Computed values

Q: What does r2SCAN+rVV10 give for AgBr6CuPd (P4_2nm, tetragonal)?
A: The calculated E_g is 0.00 eV.

Q: What does HSE06 give for Cs2O4Zn3 (Ibam, orthorhombic)?
A: The calculated E_g is 3.72 eV.

Q: What does GW (G0W0@r2SCAN) give for Hf3O8Sn (P2, monoclinic)?
A: The calculated E_g is 6.05 eV.

Q: What does GW (G0W0@r2SCAN) give for BaGa2Se4 (Cccm, orthorhombic)?
A: The calculated E_g is 3.36 eV.

Task: estimate the HSE06 result for Cu2In2S6Si (Cc, monoclinic).
Answer: calculated E_g 1.69 eV

Task: estimate the HSE06 result for BaZnSn (P4/nmm).
Answer: calculated E_g 0.00 eV

In experiments on Cr2S3 (phase not stated), the band gap is 0.9 eV (n-type).
Task: estimate the r2SCAN+rVV10 result for chromic sulfide (R-3m, rhombohedral).
Answer: calculated E_g 1.14 eV

Task: estimate the r2SCAN+rVV10 result for GaPSbSr2 (P2_1/m, monoclinic).
Answer: calculated E_g 0.00 eV